{"formula": "CaY2Te3", "sg": "Immm, No. 71", "case": "(010) surface plane, 6.1 Å slab", "xc": "PBEsol", "density of states within about 0.2 eV of the Fermi level [states/eV per atom]": 0.720}
{"formula": "NpSe3", "sg": "P2_1/m, No. 11", "case": "2D slab, 1L nanosheet", "xc": "rVV10", "density of states within about 0.2 eV of the Fermi level [states/eV per atom]": 0.698, "spin polarisation near the Fermi level [%]": 100, "largest spin moment on one atom [μB]": 3.122}
{"formula": "SrRhCoAs2", "sg": "I-4m2, No. 119", "case": "(100) surface plane, 7.8 Å slab", "xc": "r²SCAN", "density of states within about 0.2 eV of the Fermi level [states/eV per atom]": 0.469}
{"formula": "Ti3Ta2Ru4Co", "sg": "P4mm, No. 99", "case": "(110) surface plane, 4.3 Å slab", "xc": "HSE06", "density of states within about 0.2 eV of the Fermi level [states/eV per atom]": 0.626}
{"formula": "C49 hafnium digermanide", "case": "(110) surface plane, 3.7 Å slab", "xc": "HSE06", "density of states within about 0.2 eV of the Fermi level [states/eV per atom]": 0.351}
{"formula": "LaGaSe2", "sg": "Cmcm, No. 63", "xc": "HSE06", "density of states within about 0.2 eV of the Fermi level [states/eV per atom]": 0.091}
{"formula": "Y3ZnGa3Ge2", "sg": "P-62m", "case": "(10-10) surface, 18.3 Å film", "xc": "HSE06", "density of states within about 0.2 eV of the Fermi level [states/eV per atom]": 0.278}
{"formula": "BaMgPt2Al", "sg": "I-4m2, No. 119", "xc": "r²SCAN+SOC", "density of states within about 0.2 eV of the Fermi level [states/eV per atom]": 0.419}